Computed values

[PBEsol] Sc2PdZn5 (P2_1/m), neutral point defect V_{Pd}, supercell of 32 atoms: average outward breathing displacement of the defect's nearest neighbours = -0.203 angstrom, displacement d_max of the most displaced host atom = 2.138 angstrom
[r2SCAN+D4] Ca2HgBr6 (C2/m), neutral Hg-on-Ca antisite, 27-atom cell, from the pure elements (remark: doubtful: it includes the strain energy of another functional's geometry): energy of formation = 5.42 eV
[HSE06] TaNb3Al12 (P2/m), neutral Nb-on-Al antisite (site 6 of 6), 32-atom cell, from the pure elements (remark: doubtful: it includes the strain energy of another functional's geometry): energy of formation = 1.35 eV
[r2SCAN+SOC] Si7C3Ge4 (P1), point defect Sn_{Si} (site 6 of 7), substitution level 1/14: near-Fermi-level density of states (DOS, window half-width ≈ 0.4 eV) = 0.059 states/eV per atom
[PBEsol] Ga4TeSeS2, 2D slab: lattice parameter a = 3.754 angstrom, unit-cell parameter b = 6.458 angstrom, vertical distance between the top and bottom atoms = 5.038 angstrom
[HSE06] MgCu2SiS2Se2 (C2), point defect P_{S}, substitution level 1/8 (remark: doubtful: it includes the strain energy of another functional's geometry): substitution energy E_sub = 2.02 eV
[optPBE-vdW] BaAgSbSe3 (P21/m), (010) surface, 12.7 Å film: ionization potential (IP) = 4.76 eV
[r2SCAN+rVV10] (10-10)-oriented TiCu3Al2 surface (P6_3/mmc), 7.1 Å thick film: near-Fermi-level density of states (DOS, window half-width ≈ 0.2 eV) = 0.626 states/eV per atom
[HSE06] (110)-oriented Ba2SeTe surface (P4/mmm), 6.8 Å thick film: ionization potential (IP) = 4.84 eV
[HSE06] (001)-oriented WNiSi surface (Pnma), 3.5 Å thick film: calculated E_g = 0.00 eV
[LDA] Mg3AlSc2Cd2 (Immm) (remark: doubtful: it includes the strain energy of another functional's geometry): formation energy = -0.25 eV atom⁻¹
[r2SCAN+rVV10] Fr2PtTe2 (Immm), neutral point defect V_{Pt}, vs. pure elements, 35 atoms/cell: energy of formation = 2.06 eV